Computed values

FeB-type TiSi(1 0 0) slab, 12.9 Å film | GGA-PBE (remark: doubtful: it includes the strain energy of another functional's geometry) | surface energy 2.38 J/m2
CdSnPAs(11-20) slab in R3m, #160, 6.4 Å film | PET-MAD-S 1.6 (machine-learned potential) | surface energy 0.64 J/m2
MnFePdNi(1 1 0) slab in Pmm2, #25, 6.4 Å film | PET-OMat-S (machine-learned potential) | surface energy 1.65 J/m2
CrFeB8(1 1 0) slab in P2/m, #10, 5.0 Å film | MACE-MPA-0 (machine-learned potential) | surface energy 1.97 J/m2